Simulation summary

Crystal  Symmetry  Theory  Shortest bond length from Sn to its first coordination sphere [Å]  Longest Sn–neighbour distance in the first coordination sphere [Å]
TiSn3Se8  P2/m  r2SCAN+D3(BJ)  2.689  2.713
ordered Sn0.25Ge0.75Se  No. 6  rev-vdW-DF2  2.790  2.806
SnGe4SiN8  C2/m  PBE  2.103  2.119
SnGe2Si3N8  No. 6  PBE  1.977  2.026
SnSiGe2  Pm  PBE  2.634  2.701
SnSi4CGe4  Cm  r2SCAN  2.242  2.242
Co3Ni3Sn4TeS3  No. 8  PBEsol  2.635  3.283
SnGe4Si  C2  PBEsol  2.611  2.706
ordered Sn0.25Ge0.375Si0.375  No. 6  r2SCAN  2.540  2.636
SnGe3O8  C2/m  LDA  2.011  2.023
ordered Sn0.3125Ge0.0625Si0.625  No. 3  r2SCAN  2.565  2.720
SnZrGe2Si2N8  No. 6  PBE  1.993  2.053
SnSi2O6  C2  PBE  1.952  1.953
Sn4AsF4Cl  Cm  rev-vdW-DF2  2.137  2.937
Sn2Si4CGe5  No. 8  r2SCAN  2.245  2.269
SnGe3Si2N8  No. 6  PBE  1.970  2.029
Pb2ZrSnSe6  No. 8  r2SCAN  2.479  2.628
HfSnTe3S  Pm  r2SCAN+D3(BJ)  2.811  3.326
Ag3Cu3Sn2  Pm  PBEsol  2.759  3.022
CuSnZn2O4  No. 12  PBE  2.125  2.135
ordered Sn1.5Ge1.5N4  No. 6  PBEsol  1.992  2.079
Si4CSn3  No. 6  r2SCAN  2.276  2.771
mohite (dicopper tin trisulfide)  -  PBEsol  2.414  2.518
Ag2NiSn  No. 6  PBEsol  2.618  3.039